Calculated properties

| crystal | symmetry | case | theory | result |
|---|---|---|---|---|
| tungsten mononitride | Pm-3m | interstitial helium diffusion, highest TS for 3D diffusion, He coordination: 6 N, off-lattice host N | DFT-r2SCAN | He LVM energy (lowest of 3 modes, fixed host) 47 meV; energy quantum of the second-highest of the three localised helium vibrations with the host held fixed 84 meV; ħω_max of the three He modes (fixed host) 86 meV |
| NbAl3 | I4/mmm | He migration by the interstitial mechanism, at the highest saddle for diffusion within the (001) plane, He next to 3 Al and 1 Nb | DFT-r2SCAN | energy ħω of the lower of the two He modes transverse to the diffusion path (frozen lattice) 56 meV; energy ħω of the higher of the two He modes transverse to the diffusion path (frozen lattice) 63 meV |